According to HSE06+D3, C4H12I4N2 in P-1, triclinic (at 3 GPa) has a calculated energy band gap of 2.64 eV.
At the BEEF-vdW level, ordered Ti0.5Hf0.5SnS4 in P2/m, monoclinic (on the lattice of TiVSn2S8) shows a calculated energy band gap of 0.00 eV.
According to WC, Hf4N3 in C2/m has a calculated energy band gap of 0.00 eV.
At the HSE06 level, lanthanum ferrite in Imma, orthorhombic (+0.8% biaxial strain in the (001) plane) (remark: doubtful) shows a calculated energy band gap of 1.84 eV.
According to SG4, Au6In2Sb in C2/m, monoclinic has a calculated energy band gap of 0.00 eV.
According to HISS, Ti3TaCo4Al4 in Pmm2, orthorhombic has a calculated energy band gap of 0.00 eV.
At the PBEsol level, Sn7S2SeTe4 in R3m, rhombohedral shows a calculated energy band gap of 0.00 eV.
According to HSE12s, Ag3AsS3Te in R3m, rhombohedral has a calculated energy band gap of 1.82 eV.
At the optB88-vdW level, Ti2TaAl3 in Cmmm, orthorhombic shows a calculated energy band gap of 0.00 eV.
According to HSE06, CsK2AsO4 in I-42m, tetragonal (+1% uniaxial strain along [110]) has a calculated energy band gap of 5.20 eV.
According to mBEEF, ZrCoGa5 in P4/mmm, tetragonal (on the lattice of LuCoGa5) has a calculated energy band gap of 0.00 eV.
At the LDA level, Ni2CuSn2 in P3m1, trigonal (on the lattice of Ni2AuSn2) shows a calculated energy band gap of 0.00 eV.
According to HSE06, Ac2SH4 in R-3m has a calculated energy band gap of 3.53 eV.
According to HSE06, Ta2Se5 in C2/c has a calculated energy band gap of 0.43 eV.
According to HSE12s, HfIrSb in P-42m, tetragonal has a calculated energy band gap of 0.00 eV.
According to HSE06, ZnInSbTe in R3m, rhombohedral (on the lattice of ZnInAsTe) has a calculated energy band gap of 1.35 eV.
According to revTPSS, FeRu3 in Pmm2, orthorhombic has a calculated energy band gap of 0.00 eV.
According to SCAN, BaHgPb in P6_3/mmc, hexagonal has a calculated energy band gap of 0.00 eV.
At the PBEsol level, CaCoNiSi2 in P42/mmc shows a calculated energy band gap of 0.00 eV.
At the r2SCAN level, YCu2Sn2 in P4/nmm, tetragonal (+1% biaxial strain in the (001) plane) shows a calculated energy band gap of 0.00 eV.
At the r2SCAN level, Nb2MnCu9 in P4/mmm (remark: not the ground state) shows a calculated energy band gap of 0.00 eV.
At the PBEsol level, NiAgSn6 in P3, trigonal shows a calculated energy band gap of 0.00 eV.
According to PBEsol, Fe2TeS6 in P4_2/mnm, tetragonal (at 10 GPa) has a calculated energy band gap of 0.00 eV.
According to HSE06, KTlCa2Br6 in R3, rhombohedral has a calculated energy band gap of 5.09 eV.
At the PBEsol level, Ge3C2 in I-4m2 shows a calculated energy band gap of 0.00 eV.
Measurements on CdSe (phase not stated) find a band gap of 1.7 eV (bulk macrocrystals). According to mBJ, cadmium selenide in R3m, rhombohedral has a calculated energy band gap of 1.93 eV.
In experiments on SrHfO3 (Pm-3m), the band gap is 6.1 eV (cubic perovskite). At the LDA level, cubic perovskite strontium hafnate (started as Pmmm) shows a calculated energy band gap of 3.69 eV.
According to sX-LDA, HfPtO4 in C2/m, monoclinic has a calculated energy band gap of 3.15 eV.
At the HSE06 level, ordered Sr0.8Ca0.2Te in R-3m, rhombohedral (on the lattice of Ba4CaTe5) shows a calculated energy band gap of 2.72 eV.
At the AM05 level, PbBiAsO5 in P-1 shows a calculated energy band gap of 3.05 eV.
According to HSE06, BeHg2Zn2S5 in C2221 has a calculated energy band gap of 1.78 eV.
At the HSE06 level, NbRuCoAl in Pmmm, orthorhombic shows a calculated energy band gap of 0.00 eV.